Simulation summary

sulfur on the oxygen site near the a-HfO₂/1L-MoS₂ interface, 6.0 Å deep in the a-HfO₂ layer measured from interface 1, bonded to 3 Hf
functional: r²SCAN+rVV10
remark: one site in one model; a metastable level in HSE06; the same calculation in HSE06 missed its lab check
transition level above valence band of monolayer MoS2 (+2/+1): 1.12 eV
transition level above valence band of monolayer MoS2 (+1/0): 0.18 eV

O vacancy near the interface of amorphous SiO₂ on one-layer MoS₂, 6.5 Å deep in the a-SiO₂ layer measured from interface 2, bonded to 2 Si
functional: HSE06+D3(BJ)
remark: one site in one model; a metastable level; a nearby site is lower; a lower state of another sort isn't counted; includes a wider rearrangement of the stack; not converged with the cell's size; this method missed its lab check
transition level above valence band of monolayer MoS2 (+2/+1): 0.81 eV
transition level below conduction band of monolayer MoS2 (+2/+1): 1.31 eV
transition level above valence band of amorphous SiO2 (+2/+1): 3.55 eV
transition level below conduction band of amorphous SiO2 (+2/+1): 3.93 eV